DFT results

Crystal  Symmetry  Case  Theory  Remark  Result
BaCu2GeSe4  No. 152  N_Se defect, growth environment most conducive to this defect, lattice site 6c (0.11, 0.77, 0.5)  r2SCAN+rVV10 with HSE06 band edges  -  defect formation energy at the valence band maximum (q = 0) 2.79 eV; defect formation energy at the valence band maximum (q = -1) 3.31 eV
chalcopyrite AgGaS2  I-42d  F on S's site, in the growth that favours it most  r2SCAN with HSE06 band edges  -  defect formation energy at the valence band maximum (q = +1) 0.05 eV; defect formation energy at the valence band maximum (q = -1) 3.34 eV
Zn3Mo2O9  P21/m  O vacancy, site 2e at 0.34 0.25 0.74, in the growth that favours it most  r2SCAN with HSE06 band edges  further charges may be stable  defect formation energy at the valence band maximum (q = +2) -2.73 eV; defect formation energy at the valence band maximum (q = +1) -0.11 eV; defect formation energy at the valence band maximum (q = 0) 2.46 eV; defect formation energy at the valence band maximum (q = -1) 6.32 eV
monoclinic hafnium oxide  -  P_O defect, 4e site, x = 0.43, y = 0.17, z = 0.66, in the growth limit that most favours the defect  r2SCAN with HSE06 band edges  further charges may be stable  defect formation energy at the valence band maximum (q = +3) -4.63 eV; defect formation energy at the valence band maximum (q = +2) -1.63 eV; defect formation energy at the valence band maximum (q = +1) 0.86 eV; defect formation energy at the valence band maximum (q = 0) 4.36 eV; defect formation energy at the valence band maximum (q = -1) 7.58 eV
NaPbB5O9  P21/c  Be on B's site, site 4e at 0.33 0.11 0.73, in the growth that favours it most  r2SCAN with HSE06 band edges  -  defect formation energy at the valence band maximum (q = +1) 1.36 eV; defect formation energy at the valence band maximum (q = 0) 1.98 eV; defect formation energy at the valence band maximum (q = -1) 3.08 eV
Ge4Se3S  Pmn21  S vacancy, in the growth that favours it most  r2SCAN with HSE06 band edges  further charges may be stable; By its imaginary polar vibration the perfect crystal would distort at 0 K, and these numbers are for the undistorted form  defect formation energy at the valence band maximum (q = +2) 0.92 eV; defect formation energy at the valence band maximum (q = +1) 0.91 eV; defect formation energy at the valence band maximum (q = 0) 0.83 eV
Sr2P2S6  No. 14  Br_S defect, 4e site, x = 0.36, y = 0.5, z = 0.26, in the growth limit that most favours the defect  r2SCAN with HSE06 band edges  -  defect formation energy at the valence band maximum (q = +1) -0.59 eV; defect formation energy at the valence band maximum (q = 0) 1.54 eV; defect formation energy at the valence band maximum (q = -1) 3.76 eV
Ca4As3  No. 55  Se_As defect, Wyckoff position 8i (0.16, 0.18, 0.23), at the chemical potential limit that most favours the defect  r2SCAN+rVV10 with HSE06 band edges  further charges may be stable  defect formation energy at the valence band maximum (q = +1) -0.18 eV; defect formation energy at the valence band maximum (q = 0) 0.66 eV